Calculated properties

α-Ga2O3 (R-3c) with Zr on 1.56% of the Ga sites (6.5×10²⁰ cm⁻³), periodic array of neutral dopants, at the undoped r2SCAN lattice, no spin-orbit coupling by TASK on r2SCAN geometries (remark: not checked against measurements) → Fermi energy measured from the bottom of the conduction band for rigid filling of the undoped host bands with as many electrons 0.822 eV, density of states at EF with the host bands unperturbed and EF shifted to give the same electron concentration 1.4e+21 per eV per cm³
gas-phase dissociative ionization e⁻ + MnCp(C2H4)(CO)2 → Mn(C2H4)(CO)2 + Cp⁺ + 2 e⁻ by PBE0-D3(BJ)//ωB97X-D3(BJ) (remark: not checked against measurements; the double hybrid and the other functionals disagree) → 0 K thermochemical limit for the reaction 11.61 eV